Simulation summary

r2SCAN meta-GGA predicts that Zr3Ti3Mn2CoPd3 (Cmm2) has a mean nearest-neighbour (NN) distance of manganese for a coordination number of 4 of 2.533 Å.